DFT results

HISS run on Si dangling bond (backed by two Si and one O) with added O near the interface of HfSiO4 on Si(001), d = 0.6 Å into Si, interface 2: lower Si(001)/HfSiO4 (remark: one site in one model; a nearby site is lower; a lower state of another sort isn't counted; the site was built around H, so may be tight; a lower structure may be missing; the passivant also bonds to other atoms; includes a wider rearrangement of the stack; not checked against measurements) finished: energy gain on capture of a free O atom (positive if bound) without change of the charge state -1 = 8.51 eV
HISS run on SiO2 on Si0.75Ge0.25(001) pseudomorphic to Si, Si dangling bond (backed by two Si and one Ge, a centre of the Pb family) with added O near the interface, located in Si0.75Ge0.25, interface 1 at a distance of 0.9 Å (remark: one site in one model; the site was built around H, so may be tight; a lower structure may be missing; the passivant also bonds to other atoms; includes a wider rearrangement of the stack; not checked against measurements) finished: energy gain on capture of a free O atom (positive if bound) without change of the charge state +1 = 7.86 eV, binding energy relative to an isolated O atom (positive if bound) with the Fermi level at the valence band maximum of Si0.75Ge0.25 = 7.71 eV
HISS run on (V_N + O) near the interface of polar-oriented GaN with overlying Si3N4, 3.9 Å deep in GaN, interface 1, Ga-face (0001) GaN/Si3N4 (remark: one site in one model; not checked against measurements) finished: energy gain on capture of a free O atom (positive if bound) without change of the charge state +1 = 8.09 eV, binding energy relative to an isolated O atom (positive if bound) with the Fermi level at the valence band maximum of GaN = 6.35 eV, E_bind(O) (isolated-atom reference, exothermic positive, E_F at midgap of GaN) = 8.09 eV, oxygen binding energy referenced to the isolated atom in the n-type limit (Fermi energy at the CBM of GaN, positive if favorable) = 6.95 eV
HSE06 run on interface model 3 of SiO2 on Si(001), Si dangling bond (backed by three Si, a centre of the Pb family) with added O near the interface, at a depth of 0.9 Å in the Si from interface 1 (remark: one site in one model; the site was built around H, so may be tight; a lower structure may be missing; the passivant also bonds to other atoms; includes a wider rearrangement of the stack; its rebonding leaves an atom further out short of a bond; not checked against measurements) finished: energy gain on capture of a free O atom (positive if bound) without change of the charge state 0 = 7.38 eV, energy gain on capture of a free O atom (positive if bound) without change of the charge state -1 = 7.09 eV, binding energy relative to an isolated O atom with the Fermi level at Si midgap (positive = bound) = 7.38 eV, binding energy relative to an isolated O atom with the Fermi level at the Si conduction band minimum (positive = bound) = 7.10 eV